According to DFT (PBE), rhombohedral ordered GaP0.2As0.8 (11-20) (R3m) (8.1 Å film) has an average nearest-neighbour interatomic distance of 2.435 Å, a separation of the film's two opposite outermost atomic planes of 6.645 Å and a minimum interatomic distance of 2.348 Å.

At the DFT (PBEsol) level, a thin (11-20)-oriented layer of CaAl2Si2 (about 8 Å thick, with Sr for the outermost Ca) shows an average nearest-neighbour interatomic distance of 2.571 Å, a distance between the outermost atomic planes of 6.524 Å and a nearest-neighbour separation between a substitutional atom and the host film of 3.037 Å.